At the PBEsol level, MgCN2 in Pnma (at 6 GPa) (remark: without LO-TO splitting) shows a highest zone-center phonon of 2183 cm⁻¹.

According to PBEsol, KTl2NbSe4 in I-42m (remark: without LO-TO splitting) has a highest zone-center phonon of 311 cm⁻¹.